Computed values

| crystal | symmetry | system | method | remark | result |
|---|---|---|---|---|---|
| In₃SbBi₂ | #25 | - | LAK | doubtful | density of states within about 0.4 eV of the Fermi level 0.223 states/eV per atom |
| Ta2CN | P4/nmm | - | SCAN | - | density of states within about 0.2 eV of the Fermi level 0.346 states/eV per atom |
| CaZrSi2 | Amm2 | - | MACE-MPA-0 (machine-learned potential) | - | bulk modulus 81 GPa |
| W₂MoO₉ | #123 | at p = 4 GPa | DFT-r2SCAN | - | volume 14 Å³ per atom |
| GeSi₅N₈ | #6 | -1% [010] uniaxial strain | PET-OMat-S (machine-learned potential) | - | energy relative to the unstrained cell 1.567 meV/atom; uniaxial stress, positive in tension -4.599 GPa |
| CrVO4-type PVO₄ | - | nonmagnetic calculation | rSCAN | - | density of states within about 0.4 eV of the Fermi level 0.735 states/eV per atom |
| SnGe2SiO8 | Pm | - | MACE-MPA-0 (machine-learned potential) | without LO-TO splitting | highest zone-center phonon 821 cm⁻¹ |
| Ba₃ZrTi₂O₉ | #123 | - | WC | doubtful | hole mass (harmonic mean over directions) 1.176 m_e |
| MoSSe | - | sheet, +1% biaxial strain in its plane | Stillinger-Weber (force field) | - | energy relative to the unstrained cell 2.308 meV/atom; mean in-plane stress, positive in tension 1.209 N/m |
| SrAl₂ZrO₆ | #121 | - | HSE06@PBE | - | calculated smallest direct gap 4.695 eV |
| CuGaW₂O₈ | #3 | shear strain of +1.5% between the [001] and [010] directions | PET-MAD-S 1.6 (machine-learned potential) | - | energy relative to the unstrained cell 0.411 meV/atom; shear stress 0.879 GPa |
| Fe₃Ni₃AsP₂ | #6 | - | DFT-PBE | - | volume 12 Å³ per atom |